| Formula | Symmetry | System | Method | Remark | ²⁷Al isotropic hyperfine coupling constant [MHz] | Axial part b of the aluminum-27 hyperfine interaction (A∥ = A_iso + 2b) [MHz] |
|---|---|---|---|---|---|---|
| AlN | - | O_N–O_N pair, charge +1, spin 1/2, about Cs symmetry, nucleus: Al with 4 N at 1.88 to 1.90 Å, 3.12 Å from the atom with the most spin | DD-PBE0 on HSE06 geometries | this charge is never the stable one; the isotropic part lacks core polarization | 25.4 | 1.51 |
| α-Al2O3 | R-3c, rhombohedral | Se_O, charge +1, spin 1/2, about C2 symmetry, nucleus: Al with 5 O at 1.76 to 2.12 Å and 1 Se at 2.33 Å, 2.33 Å from the atom with the most spin, mean of 2 alike | PBEsol on HSE06 geometries | this charge is never the stable one; the isotropic part lacks core polarization | 14.1 | 3.25 |